Simulation summary

formula & space group & functional & remark & calculated band gap [eV] & expt. \\
\hline
CrVO4-type InPO$_{4}$ & Cmcm, no. 63 & r2SCAN+rVV10 & - & 3.32 & band gap 3.8 eV \\
MgInO$_{4}$B warwickite & - & r²SCAN & - & 3.34 & - \\
tetragonal SiS$_{2}$ & - & HSE06 & - & 4.20 & - \\
SnNi$_{2}$I$_{6}$ & R3m, no. 160 & HSE06 & - & 1.62 & - \\
ThCeO$_{4}$ & P6$_{3}$mc, no. 186 & HSE06 & - & 3.11 & - \\
LuKO$_{2}$ & R-3m, no. 166 & HSE06 & - & 5.45 & - \\
HfLuCaO$_{3}$N & Pnma, no. 62 & PBE0 & - & 4.46 & - \\
Al$_{13}$Gd$_{9}$Ca$_{3}$Si$_{7}$O$_{44}$N$_{4}$ & C2, no. 5 & HSE06 & - & 4.17 & - \\
Al$_{8}$GaAu$_{3}$ & Pm-3m, no. 221 & revTPSS & - & 0.00 & - \\
Ga$_{2}$SmNdO$_{6}$ & P2$_{1}$/m, no. 11 & r²SCAN & 4f levels left out & 4.60 & - \\
Sn$_{3}$Co$_{2}$Te$_{3}$ & P2$_{1}$/c, no. 14 & HSE06 & - & 1.02 & - \\
Cd$_{31}$CmAsTe$_{24}$S$_{7}$ & Cm, no. 8 & r2SCAN+rVV10 & - & 1.03 & - \\
W$_{8}$AlY$_{7}$O$_{32}$ & P1, no. 1 & r2SCAN+U & - & 1.63 & - \\
MnNi8Zn3N3 & Pmmm & r²SCAN & - & 0.00 & - \\
In$_{5}$CdRh$_{6}$ & Cmmm, no. 65 & r²SCAN & - & 0.00 & - \\
W$_{2}$Ta$_{2}$Sc$_{3}$CsO$_{16}$ & C2/c, no. 15 & HSE06 & - & 4.94 & - \\